Calculated properties

## BaPdF6 (R-3m)
HSE06 results
calculated VBM–CBM gap: 4.30 eV

## La4Ni2O9 (P2/c, monoclinic)
r2SCAN+U results
shear modulus: 63 GPa
Young's modulus: 167 GPa